At the DFT (PBE) level, the SnSiO4(100) surface (space group No. 31) (7.5 Å film) shows an ionization energy of 6.5 eV.

At the DFT (PBE) level, ZrPtSi2 (space group Pmn21) shows a volume of 16 Å³ per atom.